Formula	Case	Method	Remark	Average initial-state O 1s core-level binding energy shift relative to the same atoms in the defect-free structure [eV]
amorphous oxide with a metal composition of In:Ga:Zn = 1:3:6	11 O atoms (those within 4 Å of the defect) at interstitial H (charge -1; as H on metal; nearest metals Zn at 1.7 Å, Zn at 1.8 Å, Zn at 1.9 Å, Zn at 2.4 Å and Ga at 3.1 Å)	r²SCAN	not checked against measurements; a learned potential made the glass; usually not the lowest form at this charge; includes a lasting rearrangement of the glass; without the cell's charged background, about 0.2 eV higher per unit of positive charge	-0.14
a-In-Zn-O (cation ratio In:Zn = 1:3)	11 O atoms (those within 4 Å of the defect) at interstitial H (charge -1; as H on metal; nearest metals Zn at 1.5 Å, Zn at 1.8 Å, Zn at 2.1 Å, Zn at 2.7 Å and Zn at 3.1 Å)	r²SCAN	not checked against measurements; a learned potential made the glass; usually not the lowest form at this charge; without the cell's charged background, about 0.2 eV higher per unit of positive charge	-0.13
a-In-Ga-O (cation ratio In:Ga = 1:5)	12 O atoms (those within 4 Å of the defect) at interstitial H (charge -1; as H on metal; nearest metals Ga at 1.5 Å, Ga at 2.3 Å, Ga at 2.9 Å, Ga at 3.3 Å and In at 3.4 Å)	r²SCAN	not checked against measurements; a learned potential made the glass; usually not the lowest form at this charge; without the cell's charged background, about 0.2 eV higher per unit of positive charge	-0.08
amorphous In-Ga-Zn oxide (In:Ga:Zn = 5:1:6)	12 non-hydroxyl O atoms (those within 4 Å of the defect) at interstitial H (charge +1; as a hydroxyl; nearest metals Zn at 2.4 Å, Zn at 2.4 Å, In at 2.6 Å, Ga at 2.7 Å and In at 2.9 Å)	r²SCAN	not checked against measurements; a learned potential made the glass; without the cell's charged background, about 0.2 eV higher per unit of positive charge	0.14
amorphous oxide with a metal composition of In:Ga:Zn = 3:2:1	11 O atoms (those within 4 Å of the defect) at an O vacancy (charge +2; the missing O was bonded to 4 In; nearest metals In at 2.2 Å, In at 2.4 Å, In at 2.5 Å, In at 2.5 Å and In at 3.0 Å)	r²SCAN	not checked against measurements; a learned potential made the glass; without the cell's charged background, about 0.2 eV higher per unit of positive charge	0.27
amorphous oxide with a metal composition of In:Ga:Zn = 3:1:2	14 non-hydroxyl O atoms (those within 4 Å of the defect) at interstitial H (charge -1; as a hydroxyl; nearest metals Ga at 2.4 Å, Ga at 2.5 Å, In at 2.6 Å, In at 2.7 Å and Zn at 3.2 Å)	r²SCAN	not checked against measurements; a learned potential made the glass; it may ionize in a larger cell; metals trap two of the electrons, and in HSE06 such forms are almost never as stable as charge +1; without the cell's charged background, about 0.2 eV higher per unit of positive charge	-0.08
a-Ga-Zn-O (cation ratio Ga:Zn = 1:1)	13 non-hydroxyl O atoms (those within 4 Å of the defect) at interstitial H (charge +1; as a hydroxyl; nearest metals Zn at 2.4 Å, Zn at 2.4 Å, Zn at 2.6 Å, Ga at 2.7 Å and Zn at 2.7 Å)	r²SCAN	not checked against measurements; a learned potential made the glass; includes a lasting rearrangement of the glass; without the cell's charged background, about 0.2 eV higher per unit of positive charge	-0.02
amorphous In-Ga-Zn oxide (In:Ga:Zn = 2:1:3)	12 O atoms (those within 4 Å of the defect) at an O vacancy (charge 0; the missing O was bonded to 2 In and 1 Zn; nearest metals In at 2.0 Å, Zn at 2.3 Å, In at 2.6 Å, Zn at 2.6 Å and In at 3.0 Å)	r²SCAN	not checked against measurements; a learned potential made the glass; it may ionize in a larger cell	0.10
a-In-Ga-O (cation ratio In:Ga = 1:1)	13 O atoms (those within 4 Å of the defect) at an O vacancy (charge +2; the missing O was bonded to 1 In and 2 Ga; nearest metals Ga at 2.2 Å, Ga at 2.3 Å, In at 2.5 Å, Ga at 2.8 Å and Ga at 3.6 Å)	r²SCAN	not checked against measurements; a learned potential made the glass; without the cell's charged background, about 0.2 eV higher per unit of positive charge	0.45
non-crystalline InGaZnO4 formed by cooling at 3 kelvin per picosecond	10 non-hydroxyl O atoms (those within 4 Å of the defect) at interstitial H (charge -1; as a hydroxyl; nearest metals Zn at 2.5 Å, In at 2.5 Å, Zn at 2.5 Å, In at 2.6 Å and Zn at 2.6 Å)	r²SCAN	not checked against measurements; a learned potential made the glass; it may ionize in a larger cell; metals trap two of the electrons, and in HSE06 such forms are almost never as stable as charge +1; includes a lasting rearrangement of the glass; without the cell's charged background, about 0.2 eV higher per unit of positive charge	-0.27
a-Ga-Zn-O (cation ratio Ga:Zn = 1:2)	12 O atoms (those within 4 Å of the defect) at an O vacancy holding one H (charge -1; as H on metal; the missing O was bonded to 1 Ga and 3 Zn; nearest metals Ga at 1.8 Å, Zn at 2.1 Å, Zn at 2.2 Å, Zn at 2.8 Å and Zn at 3.2 Å)	r²SCAN	not checked against measurements; a learned potential made the glass; metals trap two of the electrons, and in HSE06 such forms are almost never as stable as charge +1; without the cell's charged background, about 0.2 eV higher per unit of positive charge	0.12
amorphous oxide with a metal composition of In:Ga:Zn = 10:1:1	11 non-hydroxyl O atoms (those within 4 Å of the defect) at interstitial H (charge -1; as a hydroxyl; nearest metals In at 2.7 Å, In at 2.8 Å, In at 2.8 Å, In at 3.0 Å and In at 3.0 Å)	r²SCAN	not checked against measurements; a learned potential made the glass; metals trap two of the electrons, and in HSE06 such forms are almost never as stable as charge +1; includes a lasting rearrangement of the glass; without the cell's charged background, about 0.2 eV higher per unit of positive charge	-0.09
a-In-Zn-O (cation ratio In:Zn = 1:2)	9 O atoms (those within 4 Å of the defect) at an O vacancy (charge +2; the missing O was bonded to 1 In and 3 Zn; nearest metals Zn at 2.1 Å, Zn at 2.3 Å, In at 2.6 Å, Zn at 2.9 Å and Zn at 2.9 Å)	r²SCAN	not checked against measurements; a learned potential made the glass; without the cell's charged background, about 0.2 eV higher per unit of positive charge	0.20
a-In-Ga-O (cation ratio In:Ga = 3:1)	10 non-hydroxyl O atoms (those within 4 Å of the defect) at interstitial H (charge +1; as a hydroxyl; nearest metals In at 2.7 Å, In at 2.7 Å, In at 2.8 Å, Ga at 3.1 Å and In at 3.5 Å)	r²SCAN	not checked against measurements; a learned potential made the glass; without the cell's charged background, about 0.2 eV higher per unit of positive charge	0.11
a-Ga-Zn-O (cation ratio Ga:Zn = 1:5)	12 non-hydroxyl O atoms (those within 4 Å of the defect) at interstitial H (charge +1; as a hydroxyl; nearest metals Zn at 2.3 Å, Zn at 2.5 Å, Zn at 2.5 Å, Zn at 2.6 Å and Zn at 2.7 Å)	r²SCAN	not checked against measurements; a learned potential made the glass; without the cell's charged background, about 0.2 eV higher per unit of positive charge	0.14
amorphous In-Ga-Zn oxide (In:Ga:Zn = 1:3:2)	11 O atoms (those within 4 Å of the defect) at an O vacancy (charge +2; the missing O was bonded to 2 Ga; nearest metals Ga at 1.6 Å, Ga at 2.7 Å, Zn at 2.8 Å, Ga at 3.1 Å and In at 3.5 Å)	r²SCAN	not checked against measurements; a learned potential made the glass; includes a lasting rearrangement of the glass; without the cell's charged background, about 0.2 eV higher per unit of positive charge	0.14